NiNa4TeO6 (P-1), neutral sodium monovacancy (V_Na) (site 1 of 5), supercell size: 48 atoms by r²SCAN -> mean outward shift of the defect site's first shell of neighbours 0.085 Å, largest shift of a host atom 0.187 Å
Nb5Ta3P8 (Cm), neutral phosphorus monovacancy (V_P) (site 4 of 8), supercell size: 32 atoms by r²SCAN -> mean outward shift of the defect site's first shell of neighbours 0.014 Å, largest shift of a host atom 0.053 Å
Zn4HgS4Se (Cm), neutral sulfur monovacancy (V_S) (site 2 of 4), supercell size: 30 atoms by r²SCAN -> mean outward shift of the defect site's first shell of neighbours -0.360 Å, largest shift of a host atom 0.599 Å
MnCuCs2Cl6 (I4/mmm), neutral chlorine monovacancy (V_Cl) (next to 1 Mn), supercell size: 30 atoms by r²SCAN -> mean outward shift of the defect site's first shell of neighbours 0.194 Å, largest shift of a host atom 0.241 Å
AgNaF2 (P63/mmc), neutral antisite sodium on the silver sublattice (Na_Ag), supercell size: 32 atoms by GGA-PBEsol -> mean outward shift of the defect site's first shell of neighbours -0.087 Å, largest shift of a host atom 0.088 Å
MnAu2 (Pnma), neutral Au vacancy (site 2 of 2), 24-atom cell by r²SCAN -> mean outward shift of the defect site's first shell of neighbours -0.053 Å, largest shift of a host atom 0.131 Å
Fr2ScInCl6 (Fm-3m), neutral Cl vacancy, 30-atom cell by r²SCAN -> mean outward shift of the defect site's first shell of neighbours -0.254 Å, largest shift of a host atom 0.997 Å
Ni3Mg2As (R-3m), neutral antisite arsenic on the nickel sublattice (As_Ni), supercell size: 24 atoms by r²SCAN -> mean outward shift of the defect site's first shell of neighbours 0.046 Å, largest shift of a host atom 0.184 Å
TiHfTe4 (P-3m1), neutral hafnium monovacancy (V_Hf), supercell size: 36 atoms by r2SCAN+D3(BJ) -> mean outward shift of the defect site's first shell of neighbours -0.073 Å, largest shift of a host atom 0.102 Å
Sr4LiB3N6 (Im-3m), neutral boron monovacancy (V_B), supercell size: 28 atoms by r²SCAN -> mean outward shift of the defect site's first shell of neighbours -0.820 Å, largest shift of a host atom 0.938 Å
AgAuZrMg (F-43m), neutral antisite zirconium on the magnesium sublattice (Zr_Mg), supercell size: 32 atoms by r²SCAN -> mean outward shift of the defect site's first shell of neighbours -0.011 Å, largest shift of a host atom 0.059 Å
AlTi5HfC3 (R3m), neutral antisite aluminum on the carbon sublattice (Al_C) (site 1 of 3), supercell size: 40 atoms by r²SCAN -> mean outward shift of the defect site's first shell of neighbours 0.244 Å, largest shift of a host atom 0.358 Å
SrRaBr4 (R-3m), neutral bromine monovacancy (V_Br) (10-fold site), supercell size: 24 atoms by r²SCAN -> mean outward shift of the defect site's first shell of neighbours -0.061 Å, largest shift of a host atom 0.258 Å
Mo2WCr3C6 (P3m1), neutral molybdenum monovacancy (V_Mo) (site 1 of 2), supercell size: 48 atoms by r²SCAN -> mean outward shift of the defect site's first shell of neighbours 0.068 Å, largest shift of a host atom 0.123 Å
HgTl2SiTe4 (I-42m), neutral mercury monovacancy (V_Hg), supercell size: 32 atoms by r²SCAN -> mean outward shift of the defect site's first shell of neighbours -0.003 Å, largest shift of a host atom 0.237 Å
SnZn2Ru4Ge (P4/mmm), neutral zinc monovacancy (V_Zn) (14-fold site), supercell size: 32 atoms by r²SCAN -> mean outward shift of the defect site's first shell of neighbours 0.005 Å, largest shift of a host atom 0.076 Å
In3Ga4AlAs8 (Amm2), neutral Al-on-In antisite (site 3 of 3), 32-atom cell by r²SCAN -> mean outward shift of the defect site's first shell of neighbours -0.127 Å, largest shift of a host atom 0.129 Å
ZnMgO2 (Pmc21), neutral magnesium monovacancy (V_Mg), supercell size: 32 atoms by r²SCAN -> mean outward shift of the defect site's first shell of neighbours 0.252 Å, largest shift of a host atom 0.464 Å
ZnHg2MgTe4 (R3m), neutral mercury monovacancy (V_Hg) (site 2 of 2), supercell size: 32 atoms by r²SCAN -> mean outward shift of the defect site's first shell of neighbours -0.251 Å, largest shift of a host atom 0.262 Å
Ga4Au3La2Mg (P-4m2), neutral gallium monovacancy (V_Ga) (site 3 of 3), supercell size: 30 atoms by r²SCAN -> mean outward shift of the defect site's first shell of neighbours -0.158 Å, largest shift of a host atom 0.499 Å
Al4GaP4As (R3m), neutral aluminum monovacancy (V_Al) (site 3 of 4), supercell size: 70 atoms by GGA-PBEsol -> mean outward shift of the defect site's first shell of neighbours -0.144 Å, largest shift of a host atom 0.167 Å
MoAl2Sr3O9 (P-3m1), neutral oxygen monovacancy (V_O) (next to 1 Al and 1 Mo), supercell size: 45 atoms by r²SCAN -> mean outward shift of the defect site's first shell of neighbours 0.164 Å, largest shift of a host atom 0.274 Å
In6NiRh5 (P2/m), neutral rhodium monovacancy (V_Rh) (site 2 of 3), supercell size: 24 atoms by r²SCAN -> mean outward shift of the defect site's first shell of neighbours -0.020 Å, largest shift of a host atom 0.071 Å
Nb2Ta2Ti3N7 (Cm), neutral tantalum monovacancy (V_Ta) (site 1 of 2), supercell size: 42 atoms by r²SCAN -> mean outward shift of the defect site's first shell of neighbours 0.167 Å, largest shift of a host atom 0.206 Å